Computed values

tetragonal Ta₂Ru₃Co₃ (P4̄m2), zirconium dopant on a tantalum site (next to 8 Co and 4 Ru), 1 in 8 by DFT-LDA (remark: doubtful: it includes the strain energy of another functional's geometry) => substitution energy 0.3 eV
monoclinic CdGa₄Sb₄Se (Cm), tin dopant on an antimony site (site 2 of 4), 1 in 12 by GAM => substitution energy 0.9 eV
tetragonal HfTiCu₂Ge₄ (P4mm), zirconium dopant on a titanium site, 1 in 4 by PET-MAD-S 1.6 (machine-learned potential) => substitution energy -0.7 eV
monoclinic hafnium molybdate (C2/c), zirconium dopant on a hafnium site, 1 in 4 by DFT (PBEsol) => substitution energy 0.1 eV
alpha-Ti (P63/mmc), Pt substituting for Ti, 1 in 36 by HSE06 hybrid DFT => substitution energy -1.6 eV
tetragonal MgMnPt₂ (P4/mmm), iron dopant on a manganese site, 1 in 8 by r2SCAN meta-GGA (remark: not the ground state; doubtful: it includes the strain energy of another functional's geometry) => substitution energy 1.0 eV
Pb7SnS8 (I4/mmm), In substituting for Pb (site 1 of 2), 1 in 14 by HSE06 hybrid DFT (remark: doubtful: it includes the strain energy of another functional's geometry) => substitution energy 0.6 eV
hexagonal Mg₂Ge₃O₈ (P6₃mc), zinc dopant on a magnesium site (4-fold site), 1 in 4 by HSE06 hybrid DFT => substitution energy 2.5 eV